First-principles data

O8 Ti1 V2 W1 (P2) (2 + 2 superlattice) was studied in r2SCAN meta-GGA, where its average distance from Ti to its 6 nearest neighbors equals 1.976 Å and its average distance from W to its 6 nearest neighbors equals 1.939 Å.